First-principles data

| compound | space group | functional | magnetization allowing for noncollinear spins [T] | stabilization energy of the lowest collinear or noncollinear state relative to the ferromagnet [meV per magnetic atom] |
|---|---|---|---|---|
| Mn2Ir | Cmmm | r²SCAN | 0.07 | 330 |
| FeNbB | No. 189 | r²SCAN | 0.00 | 148 |
| Ni4MgO8 | No. 166 | r2SCAN+U | 0.00 | 5 |